DFT results

Within r2SCAN+rVV10, HfCl4 adsorbed on a full inhibitor layer of pyridine (bound by pyridine → pyridine*; 1.9 per nm²), less one molecule per cell, on model Ru native oxide: disordered RuO2 overlayer on Ru(0001), 3.8 OH per nm² (simulation cell cross-section 1.57 nm²) (remark: a better pose may have been missed; one patch of a glass that a learned potential made) is found to have a shortest distance from the molecule's Cl to the surface's Ru of 2.76 Å, a shortest distance from the molecule's Hf to the surface's O of 2.08 Å, a height of the precursor's Hf above the undisturbed layer's top heavy atom of -2.4 Å and a net Bader charge of the adsorbed molecule of -0.08 e.